* Sr2Cu2MgO2Se2 in I4/mmm, at 4 GPa: r2SCAN volume 16.0 Å³/atom
* cadmium nitride (Cd3N2) in C2/m, in the unit cell of Ca3N2: LDA density of states within about 0.4 eV of the Fermi level 0.228 states/eV per atom
* TiGa7 in Fm-3m, +0.5% biaxial strain in the (001) plane: MS-B86bl density of states within about 0.2 eV of the Fermi level 0.516 states/eV per atom
* Ba3As2S8 in P-3m1, +1.5% (0001) biaxial strain, out-of-plane dimension fixed: r2SCAN mean distance to the nearest neighbour 2.384 Å, shortest distance from Ba to its first shell of neighbours 3.048 Å, longest distance from Ba to its first shell of neighbours 3.650 Å
* HfScCu2Si2 in P21/m, -2.4% isotropic strain within the (100) plane: PBEsol density of states within about 0.4 eV of the Fermi level 0.451 states/eV per atom, energy relative to the unstrained cell 17.29 meV/atom, mean in-plane stress, positive in tension -7.832 GPa
* Pt3In2 in P63/mmc, uniaxially strained by -1% along [1-100]: r2SCAN (remark: doubtful) density of states within about 0.4 eV of the Fermi level 0.208 states/eV per atom
* HfPt6Ag in Cmmm, P4/mmm order: PBEsol computed band gap 0.00 eV
* Pt2CoPdNi4Si4 in Amm2, -0.5% isotropic strain within the (001) plane: r2SCAN volume 12.1 Å³/atom